r2SCAN+rVV10 with HSE06 band edges gives P63mc CdS(10-10) on Cmc21 Ag2GeS3(100), fit 2 a valence-band offset (film minus the substrate) of -0.387 eV and a conduction-band offset (film minus the substrate) of 0.184 eV.
r2SCAN+rVV10 with HSE06 band edges predicts that the CaSnF6(11-20) (R-3)/ScAlN2(100) (Pmc2_1) [wurtzite (11-20)] heterointerface, coincidence cell 2 has a valence-band offset (film minus the substrate) of -4.28 eV and a conduction-band offset (film minus the substrate) of -0.516 eV.
r2SCAN+rVV10 with HSE06 band edges gives the CdTe(110) (F-43m)/ThO2(110) (Fm-3m) heterointerface a valence-band offset (film minus the substrate) of 1.51 eV and a conduction-band offset (film minus the substrate) of -3.23 eV.
r2SCAN+rVV10 with HSE06 band edges gives the NaCl(110) (Fm-3m)/Ga2AsP(112) (P-4m2) [zincblende (110)] heterointerface, coincidence cell 3 a valence-band offset (film minus the substrate) of -3.88 eV and a conduction-band offset (film minus the substrate) of 1.05 eV.
r2SCAN+rVV10 with HSE06 band edges predicts that the RbF(100) (Fm-3m)/PbTiO3(100) (Pm-3m) heterointerface has a valence-band offset (film minus the substrate) of -3.43 eV and a conduction-band offset (film minus the substrate) of 1.61 eV.
r2SCAN+rVV10 with HSE06 band edges gives the Ba2NF(01-12) (R-3m)/SrMg2Bi2(0001) (P-3m1) heterointerface, coincidence cell 2 a valence-band offset (film minus the substrate) of -0.445 eV and a conduction-band offset (film minus the substrate) of 0.829 eV.
r2SCAN+rVV10 with HSE06 band edges predicts that the YTaO4(11-1) (P2/c)/TaON(111) (P2_1/c) heterointerface has a valence-band offset (film minus the substrate) of -1.45 eV and a conduction-band offset (film minus the substrate) of 1.10 eV.
r2SCAN+rVV10 with HSE06 band edges predicts that the BeS(110) (F-43m)/Al2O3(0001) (R-3c) heterointerface, coincidence cell 3 has a valence-band offset (film minus the substrate) of 2.04 eV and a conduction-band offset (film minus the substrate) of -2.08 eV.
r2SCAN+rVV10 with HSE06 band edges gives the BaTiO3(010) (Amm2)/AgI(110) (F-43m) heterointerface a valence-band offset (film minus the substrate) of -2.08 eV and a conduction-band offset (film minus the substrate) of -0.840 eV.
r2SCAN+rVV10 with HSE06 band edges gives the NdRhO3(100) (Pnma)/AlP(110) (F-43m) heterointerface (remark: 4f levels left out) a valence-band offset (film minus the substrate) of -0.0415 eV and a conduction-band offset (film minus the substrate) of -0.0442 eV.
r2SCAN+rVV10 with HSE06 band edges predicts that F-43m CdTe(100) on P4/nmm LaOBr(001) has a valence-band offset (film minus the substrate) of 2.78 eV and a conduction-band offset (film minus the substrate) of -0.951 eV.
r2SCAN+rVV10 with HSE06 band edges gives the SrHBr(001) (P4/nmm)/MoS2(0001) (P6_3/mmc) heterointerface a valence-band offset (film minus the substrate) of -1.21 eV and a conduction-band offset (film minus the substrate) of 2.12 eV.